| Compound | Space group | System | Functional | Remark | Result |
|---|---|---|---|---|---|
| Ti₂N | P4₂/mnm, No. 136 | germanium replacing nitrogen (Ge_N) | RPBE on r2SCAN geometries | not checked against measurements | E_sol(Ge) vs. bulk Ge and N₂ 5.29 eV |
| ordered Hf₀.₅Zr₀.₅O₂ | Pc, No. 7 | hydrogen–silicon complex (Hᵢ–Si_Hf), polar orthorhombic phase, Hf and Zr in alternate (001) planes, charge +1, C1 symmetry, local vibrational mode: the highest of 2, mainly a stretch of O-H | DFT (r2SCAN) | the structure may be metastable in r2SCAN; the neighbours' giving way would lower it by roughly 1% | anharmonic fundamental frequency in the independent-mode approximation 3313 cm⁻¹; ν_anh(0→2) 6408 cm⁻¹; anharmonic fundamental ν_01 after H → D isotopic substitution 2450 cm⁻¹; anharmonic H/D frequency ratio 1.352; relative frequency shift due to anharmonicity Δν_anh/ν_harm -5.8 % |